Calculated properties

1. TiSnS4, sheet: DFT-PBE length of lattice vector a 3.556 Å, b 6.291 Å, mean nearest-neighbour distance 2.486 Å, vertical height h between the lowest and highest atoms 2.901 Å, minimum first-shell coordination distance d_min of Sn 2.548 Å, longest Sn bond length in the first coordination shell 2.623 Å
2. monoclinic WSTe (Pm), uniaxially strained by -2% along [010]: r2SCAN+D3(BJ) length of lattice vector a 5.928 Å, b 3.265 Å, c-axis length 13.69 Å, crystallographic density Dx 8.611 g cm⁻³, mean nearest-neighbour distance 2.530 Å, minimum first-shell coordination distance d_min of W 2.392 Å
3. tetragonal TiS2 (titanium(IV) sulfide) (I-42d), at p = 1 GPa: DFT-PBEsol length of lattice vector a 5.251 Å, c-axis length 9.948 Å, crystallographic density Dx 2.712 g cm⁻³, mean nearest-neighbour distance 2.255 Å, minimum first-shell coordination distance d_min of Ti 2.255 Å, longest Ti bond length in the first coordination shell 2.255 Å [expt.: TiS2 (hexagonal, P-3m1) at ambient pressure: density = 3.22 g/cm³]
4. monoclinic KNa3Ni4F12 (Pm): PBE+U length of lattice vector a 5.528 Å, b 7.903 Å, c-axis length 5.619 Å, angle between the a and c axes of the conventional cell 90.40 °
5. Sc3InN4 (R-3m), -0.8% biaxial strain in the (0001) plane: DFT-PBE length of lattice vector a 3.214 Å, c-axis length 31.57 Å, crystallographic density Dx 5.394 g cm⁻³, mean nearest-neighbour distance 2.260 Å, minimum first-shell coordination distance d_min of N 2.240 Å, longest N bond length in the first coordination shell 2.322 Å
6. orthorhombic Ba3HfZr2O9 (Cmmm), +1.5% biaxial strain parallel to (001): DFT-PBEsol length of lattice vector a 5.998 Å, b 18.00 Å, c-axis length 4.148 Å, crystallographic density Dx 6.802 g cm⁻³, mean nearest-neighbour distance 2.267 Å, minimum first-shell coordination distance d_min of O 2.074 Å
7. monoclinic FeCo2Pt (Cm): DFT-PBE length of lattice vector a 8.949 Å, b 5.279 Å, c-axis length 6.356 Å, crystallographic density Dx 12.24 g cm⁻³, mean nearest-neighbour distance 2.537 Å, angle between the a and c axes of the conventional cell 91.56 °
8. tetragonal Na2MnCoAs2 (P-4m2): DFT-PBE (remark: doubtful) length of lattice vector a 3.963 Å, c-axis length 7.093 Å, crystallographic density Dx 4.617 g cm⁻³, mean nearest-neighbour distance 2.621 Å
9. orthorhombic Mn2Ga4O9 (Pbam): PBE+U length of lattice vector a 7.466 Å, b 8.201 Å, c-axis length 6.614 Å
10. monoclinic B2Nb2SO7 (Cm), -3% biaxial strain parallel to (010): DFT-PBEsol length of lattice vector a 8.364 Å, b 6.333 Å, c-axis length 5.434 Å, crystallographic density Dx 5.110 g cm⁻³, mean nearest-neighbour distance 1.580 Å, minimum first-shell coordination distance d_min of S 1.844 Å
11. trigonal MnNi4Co5 (P3m1), uniaxially strained by +1.5% along [1-100]: DFT-PBEsol length of lattice vector a 2.475 Å, c-axis length 19.80 Å, crystallographic density Dx 9.334 g cm⁻³, mean nearest-neighbour distance 2.420 Å, minimum first-shell coordination distance d_min of Co 2.370 Å, longest Co bond length in the first coordination shell 2.475 Å
12. trigonal GaAl5PAs5 (P3m1), -0.75% biaxial strain parallel to (0001): DFT-PBE length of lattice vector a 3.714 Å, c-axis length 18.33 Å, crystallographic density Dx 4.627 g cm⁻³, mean nearest-neighbour distance 2.618 Å, minimum first-shell coordination distance d_min of P 2.571 Å, longest P bond length in the first coordination shell 2.579 Å
13. rhombohedral Zn5S3Se2 (R3m), uniaxially strained by -1% along [1-100]: DFT-PBE length of lattice vector a 3.905 Å, c-axis length 48.36 Å, crystallographic density Dx 4.500 g cm⁻³, mean nearest-neighbour distance 2.385 Å, minimum first-shell coordination distance d_min of Zn 2.352 Å, longest Zn bond length in the first coordination shell 2.487 Å
14. rhombohedral CaNiMn3O8 (R-3m): PBE+U length of lattice vector a 5.855 Å, c-axis length 16.92 Å
15. Eu3Au4Sn4 (I-43m): PBE+U length of lattice vector a 8.582 Å
16. orthorhombic InGaAlP3 (Imm2): DFT-PBEsol length of lattice vector a 3.946 Å, b 3.954 Å, c-axis length 16.82 Å, crystallographic density Dx 3.852 g cm⁻³, mean nearest-neighbour distance 2.397 Å, minimum first-shell coordination distance d_min of Ga 2.372 Å